DFT results

An ultrathin sheet of HfPt2S3Se3 (Cm, no. 8) (1-layer slab) was studied in rVV10, where its cleavage energy Ecl equals 0.44 J/m².
Within r2SCAN+D4, an ultrathin sheet of InGaS2 (P63mc, no. 186) (1-layer slab) is found to have a cleavage energy Ecl of 0.23 J/m².
An ultrathin sheet of magnesium iodide (MgI2) (P3m1, no. 156) (2L) was studied in r2SCAN+D3(BJ)+SOC, where its cleavage energy Ecl equals 0.20 J/m².
An ultrathin sheet of Re2SSe2Te (P-1, no. 2) (1-layer slab) was studied in rVV10, where its cleavage energy Ecl equals 0.43 J/m².
Within PET-OMAD-S+D3(BJ) (machine-learned potential), an ultrathin sheet of H3CdSI3 (P1, no. 1) (2L) is found to have a cleavage energy Ecl of 0.23 J/m².
Within rVV10, a sheet of BiSb2GaSe6 (Cm) (1 layer) is found to have a cleavage energy Ecl of 0.40 J/m².
An ultrathin sheet of Bi2In2Sb2Te9 (Cm, no. 8) (1-layer slab) was studied in rVV10, where its cleavage energy Ecl equals 0.44 J/m².
An ultrathin sheet of InGaTe2 (P-3m1, no. 164) (1-layer slab) was studied in r2SCAN+D3(BJ), where its cleavage energy Ecl equals 0.24 J/m².
Within r2SCAN+D3(BJ), an ultrathin sheet of Cu2Bi2O2SSe (P4mm, no. 99) (1-layer slab) is found to have a cleavage energy Ecl of 2.11 J/m².
A sheet of CdAt2 (R-3m) (2 layers) was studied in HSE06+D3, where its cleavage energy Ecl equals 0.16 J/m².
Within rVV10, an ultrathin sheet of NbCo2Te3 (P21/m, no. 11) (2L) is found to have a cleavage energy Ecl of 0.50 J/m².
A sheet of CaO4Cl2 (Ccce) (2 layers) was studied in HSE06+D3, where its cleavage energy Ecl equals 0.20 J/m².
Within HSE06+D3, an ultrathin sheet of vanadium diselenide (VSe2) (R3m, no. 160) (1-layer slab) is found to have a cleavage energy Ecl of 0.31 J/m².
An ultrathin sheet of Ta2NiS4 (P-3m1, no. 164) (1-layer slab) was studied in r2SCAN+rVV10 (remark: doubtful), where its cleavage energy Ecl equals 0.41 J/m².
Within rVV10, an ultrathin sheet of Mo5S6Se4 (Cm, no. 8) (1-layer slab) is found to have a cleavage energy Ecl of 0.45 J/m².
Within r2SCAN+D3(BJ), a sheet of GeSSe (Pmm2) (1 layer) is found to have a cleavage energy Ecl of 0.27 J/m².